Computed values

| Compound | Symmetry | Method | Result |
|---|---|---|---|
| thortveitite-type copper(II) pyroarsenate | - | r2SCAN meta-GGA | As NQCC (absolute value) 108 MHz; highest zero-field quadrupole resonance frequency of the As nuclei 54.9 MHz |
| monoclinic ZnAu6Sb | C2/m | r2SCAN meta-GGA | Sb NQCC (absolute value) 84.1 MHz; highest zero-field quadrupole resonance frequency of the Sb nuclei 24.7 MHz |
| monoclinic CuPd3Sb | P2_1/m | r2SCAN meta-GGA | Sb NQCC (absolute value) 147 MHz; highest zero-field quadrupole resonance frequency of the Sb nuclei 43.9 MHz |
| tavorite lithium manganese hydroxyphosphate | - | r2SCAN+U | H NQCC (absolute value) 0.209 MHz; highest zero-field quadrupole resonance frequency of the H nuclei 0.162 MHz; electric field gradient Vzz at P -2.28 ×10²¹ V/m²; P-site field-gradient asymmetry parameter 0.92 |
| orthorhombic NbTaAg2O6 | P2_12_12 | r2SCAN meta-GGA | Nb NQCC (absolute value) 14.4 MHz; highest zero-field quadrupole resonance frequency of the Nb nuclei 2.25 MHz |
| orthorhombic SrCaC2O6 | Pmc2_1 | r2SCAN meta-GGA | Ca NQCC (absolute value) 1.17 MHz; highest zero-field quadrupole resonance frequency of the Ca nuclei 0.249 MHz |
| tetragonal InPdTi4 | P4/mmm | r2SCAN meta-GGA | In NQCC (absolute value) 74.6 MHz; highest zero-field quadrupole resonance frequency of the In nuclei 12.4 MHz |
| CuZnAuO4 | Imma | r2SCAN+U | Zn NQCC (absolute value) 4.64 MHz; highest zero-field quadrupole resonance frequency of the Zn nuclei 1.35 MHz |
| CsYMnCl6 | P312 | r2SCAN+U+rVV10 | Cl NQCC (absolute value) 8.82 MHz; highest zero-field quadrupole resonance frequency of the Cl nuclei 4.67 MHz |
| tetragonal MnKTe2 | I-4m2 | r2SCAN+rVV10 | Mn NQCC (absolute value) 3.04 MHz; highest zero-field quadrupole resonance frequency of the Mn nuclei 0.911 MHz; electric field gradient Vzz at Te 4.43 ×10²¹ V/m²; Te-site field-gradient asymmetry parameter 0.93 |
| orthorhombic ZnAg2Cu | Imm2 | r2SCAN meta-GGA | Zn NQCC (absolute value) 2.38 MHz; highest zero-field quadrupole resonance frequency of the Zn nuclei 0.707 MHz |
| orthorhombic V2CaSrO6 | Pmc2_1 | r2SCAN+U | Ca NQCC (absolute value) 1.58 MHz; highest zero-field quadrupole resonance frequency of the Ca nuclei 0.333 MHz; electric field gradient Vzz at V -3.38 ×10²¹ V/m²; V-site field-gradient asymmetry parameter 0.94; V NQCC (absolute value) 4.25 MHz; highest zero-field quadrupole resonance frequency of the V nuclei 0.825 MHz |
| orthorhombic PtPdTi2 | Cmmm | r2SCAN meta-GGA | Pd NQCC (absolute value) 18.5 MHz; highest zero-field quadrupole resonance frequency of the Pd nuclei 5.51 MHz |
| trigonal Nb2ZrBaO8 | P-3m1 | r2SCAN meta-GGA | Zr NQCC (absolute value) 30.7 MHz; highest zero-field quadrupole resonance frequency of the Zr nuclei 9.22 MHz; electric field gradient Vzz at Nb 3.96 ×10²¹ V/m²; Nb-site field-gradient asymmetry parameter 0.00; Nb NQCC (absolute value) 30.7 MHz; highest zero-field quadrupole resonance frequency of the Nb nuclei 5.11 MHz |
| defect stannite zinc thiogallate | - | r2SCAN meta-GGA | Ga NQCC (absolute value) 1.94 MHz; highest zero-field quadrupole resonance frequency of the Ga nuclei 0.972 MHz; electric field gradient Vzz at S -10.6 ×10²¹ V/m²; S-site field-gradient asymmetry parameter 0.47; S NQCC (absolute value) 17.8 MHz; highest zero-field quadrupole resonance frequency of the S nuclei 9.24 MHz |
| Ra2CuO2Br | R-3m | r2SCAN+rVV10 | Br NQCC (absolute value) 11.4 MHz; highest zero-field quadrupole resonance frequency of the Br nuclei 5.70 MHz |